Simulation summary

Crystal	System	Functional	Remark	O insertion energy at the stoichiometric interface (μ_O from O2 at 0 K, no correction applied) [eV per O added]
orthorhombic (Pca2_1) Hf0.5Zr0.5O2(001) ferroelectric capacitor with Ta-terminated TaN(111) electrodes at zero bias	8 cation layers thick, ordered alloy, rock-salt TaN strained to match the film, abrupt interfaces, single domain, polarization referenced to cubic fluorite, 1/2 extra O per outermost cation at the top interface, polarization pointing away from that interface	LDA on r2SCAN+rVV10 geometries	not checked against measurements; an electrode reconstructed; an electrode reconstructed in the reference capacitor; includes any change in the interface's reconstruction	-5.57